Simulation summary

We ran AM05 on Sc3Zn2Ga (No. 164) (remark: doubtful: it includes the strain energy of another functional's geometry) and found that its energy of formation is -0.47 eV per atom.

When HfZr2SSe5 (Cm) is calculated with rev-vdW-DF2, the volume is 24.8 Å³ per atom.

We ran DFT (PBEsol) on YSc2AlN4 (No. 160) and found that its volume is 11.2 Å³ per atom.

We ran HSE06 hybrid DFT on PbFCl-type PbFBr (keeping the PbFCl lattice) and found that its calculated smallest direct gap is 3.527 eV.

When Zr4Hf3TiGe4 (No. 121) (keeping the Zr4TiNb3Ge4 lattice) is calculated with PBEsol+DMFT, the largest lasting moment of a d shell in the paramagnet is 0.279 μB, the largest instantaneous moment of a d shell is 1.653 μB and the mass enhancement of the quasiparticles is 1.068.

We ran WC on Ca2Pb3Bi2O2 (No. 115) (remark: doubtful: it includes the strain energy of another functional's geometry) and found that its energy of formation is -0.95 eV per atom.

We ran PET-MAD-S 1.6 (machine-learned potential) on CsCl-type PdIn (+2% (111) biaxial strain) and found that its volume is 18.0 Å³ per atom.

When KAgSnCl6 (No. 149) is calculated with HSE06 hybrid DFT (remark: without LO-TO splitting), the top optical phonon is 301 cm⁻¹.